Calculated properties

Mg$_5$SSe$_4$ (#139) | DFT (PBEsol) | unit-cell edge length a: 3.821 Å | unit-cell edge length c: 26.97 Å | density ρ: 3.961 g/cm3 | mean distance to the closest neighbouring atom: 2.655 Å
PbCo$_2$Fe (#225) | HSE06 hybrid DFT | softest optical mode frequency at q = 0 (negative if unstable): 125.4 cm^-1
ThSe$_2$Cl$_2$ (#12), ε$_{biax}$ = -1.5% in the (001) plane | N12 | theoretical direct band gap: 1.228 eV
TaMo3 (Immm) | HSE06 hybrid DFT | mean density of states in a window of roughly ±0.4 eV centred on E$_F$: 0.405 states/eV per atom
AuRbS (#63) | DFT (PBEsol) | softest optical mode frequency at q = 0 (negative if unstable): 31.01 cm^-1
NbSi$_2$C$_3$ (#156) | DFT (PBEsol) | mean density of states in a window of roughly ±0.2 eV centred on E$_F$: 0.495 states/eV per atom | direction-averaged Drude plasma frequency: 2.932 eV | ħω_p,ab: 3.028 eV | Drude plasma energy ħω_p along the c axis: 2.728 eV | direction-averaged ρλ: 14.77 10⁻¹⁶ Ω m² | in-plane ρλ product: 14.07 10⁻¹⁶ Ω m²
Ag$_4$SrSb$_2$ (#166), +3% [11-20] uniaxial strain, lateral dimensions fixed | r2SCAN meta-GGA (remark: without LO-TO splitting) | maximum zone-center phonon frequency (no LO-TO splitting): 131 cm^-1
half-Heusler MgCuSb (F-43m) | r2SCAN meta-GGA (remark: doubtful) | ρ(300 K): 26.4 μΩ cm
Pd$_2$Rb$_4$Se$_3$S (#8) | HSE06 hybrid DFT (remark: doubtful) | reciprocal of the direction-averaged inverse hole effective mass: 0.851 m0
MgSnO3 (R32) | DFT (PBEsol) | C33: 260.9 GPa | C44: 79.98 GPa | VRH Poisson's ratio: 0.283 | longitudinal sound velocity v$_l$ (polycrystalline): 6.885 km s⁻¹ | speed of sound (shear waves, polycrystal): 3.785 km s⁻¹ | Debye temperature derived from elastic moduli: 559.6 K
Li$_8$SF$_6$ (#148) | HSE06 hybrid DFT | softest optical mode frequency at q = 0 (negative if unstable): 138.2 cm^-1
Ca$_3$BaS$_4$ (#65), +1.5% [001]/[100] shear strain | r2SCAN meta-GGA | low-frequency dielectric constant: 13.0
Ga$_5$ScCa$_4$O$_{13}$ (#82) | r2SCAN meta-GGA (remark: doubtful: the cells may differ in a second way, such as a distortion that only some of them made, so their differences needn't come from the stated change) | mean atomic volume: 15.3 Å^3/atom
Ga$_5$InRh$_4$Ru$_2$ (#139) | DFT-LDA (remark: doubtful: it includes the strain energy of another functional's geometry) | enthalpy of mixing ΔH$_{mix}$ from the P4/mmm end members RuRh$_2$Ga$_3$ and RuRh$_2$In$_3$: 23.74 meV/atom
Sn$_2$PtBaSi (#107) | LDA (VWN) | mean density of states in a window of roughly ±0.2 eV centred on E$_F$: 0.304 states/eV per atom
AlGa$_2$NAs$_2$ (#119), at a pressure of 2.5 GPa | r2SCAN meta-GGA | change in cell volume: -2.446 %